Simulation summary

r²SCAN+U predicts that Cu6B12O25 (C2) has a bulk modulus of 190 GPa.
r2SCAN predicts that NbB (niobium monoboride) (I41/amd) has a bulk modulus of 274 GPa.
r2SCAN gives Cu2Co3H3 (I4/mmm) a bulk modulus of 161 GPa.
PBEsol predicts that Al4Fe3Li (I4/mmm) has a bulk modulus of 141 GPa.
r2SCAN predicts that Ti9N (R-3m) has a bulk modulus of 130 GPa.
r2SCAN gives ordered Hf0.5Ti0.5Mn2 (R3m) a bulk modulus of 54 GPa.
r²SCAN+rVV10 gives Ge2Te (Cmcm) a bulk modulus of 36 GPa.
PBEsol gives Cu5Co13Y6 (R-3m) a bulk modulus of 140 GPa.
PBEsol gives SnCo8 (I4/mmm) a bulk modulus of 206 GPa.
r2SCAN gives MoTi4C3N2 (P63/mmc) a bulk modulus of 295 GPa.
r2SCAN gives Be4SiC3 (R-3m) a bulk modulus of 226 GPa.
r2SCAN predicts that BaCs6Cl8 (Fm-3m) has a bulk modulus of 12 GPa.
r²SCAN+rVV10 predicts that GaN (gallium nitride) has a bulk modulus of 201 GPa. Measurements on it find a bulk modulus of 200 GPa.
r2SCAN predicts that Ga3PtZr4 (Amm2) has a bulk modulus of 130 GPa.
r²SCAN+rVV10 predicts that KFeTe2 (I-42d) has a bulk modulus of 20 GPa.
r²SCAN+U gives CoO(OH) (R3m) (no spin) a bulk modulus of 151 GPa.